Calculated properties

Calculations on CsZnFeTe3 (space group Pmm2) with r²SCAN linear response, Monte Carlo yield a Néel temperature by linear response of 457 K.
Calculations on SrFe2S4 (space group I422) with r²SCAN linear response, Monte Carlo yield a Néel temperature by linear response of 593 K.
With r²SCAN linear response, Monte Carlo, we obtain for CsFeO2 (space group Ima2) (transition: Néel) a Néel temperature by linear response of 1056 K.
Calculations on Sc2VTe4 (space group Cm, #8) with r²SCAN linear response, Monte Carlo yield a Néel temperature by linear response of 26 K.
Experimentally, BiFeO3 (R3c) has a Néel temperature of 367 °C (rhombohedral perovskite, approximate). Calculations on rhombohedral BFO (transition: Néel) with r²SCAN linear response, Monte Carlo yield a Néel temperature by linear response of 653 K.
Calculations on La3NdFe4O12 (space group Pm, #6) with r²SCAN linear response, Monte Carlo yield a Néel temperature by linear response of 656 K.
When La2NiO4 (phase not stated) is measured, the Néel temperature is 325 K. With r²SCAN linear response, Monte Carlo, we obtain for La2NiO4 (space group I4/mmm) (transition: Néel) a Néel temperature by linear response of 264 K.
Calculations on Rb4Ni3PtF12 (space group P4/mmm, #123) with r²SCAN linear response, Monte Carlo yield a Néel temperature by linear response of 403 K.
With r²SCAN+U linear response, Monte Carlo, we obtain for Cs3Co2Fe3O10 (space group C2, #5) (transition: Néel) a Néel temperature by linear response of 1225 K.
Calculations on Rb2NiPdF6 (space group I4/mmm, #139) with r²SCAN linear response, Monte Carlo yield a Néel temperature by linear response of 35 K.
Calculations on CaYMnGe2 (space group Cmcm, #63) (transition: Néel) with PBE linear response, Monte Carlo yield a Néel temperature by linear response of 216 K.
Calculations on K2NiPdF6 (space group P4/m, #83) (transition: Néel) with PBE+U linear response, Monte Carlo yield a Néel temperature by linear response of 404 K.